DFT results

The band of the bend of OH bonded to Si (mixed with the antisymmetric Si-O stretch of OH bonded to Si; the 2nd highest in wavenumber of 3 such; one mode per cell) at the reacting site after the step (O)2Hf(NEtMe)2* + H2O → (O)2Hf(NEtMe)(OH)* + HNEtMe (earlier: Hf(NEtMe)4 binds at O-H and loses NEtMe as HNEtMe, then the grafted group loses NEtMe as HNEtMe to another O-H) on a-SiO$_2$ (4.1 OH/nm²) (A$_{cell}$ = 1.5 nm²) was studied in rev-vdW-DF2 (remark: not checked against measurements; one small patch, and a learned potential made the glass; the product may have lower forms), where its per-cell infrared absorption intensity for light polarized normal to the surface equals 15 km/mol.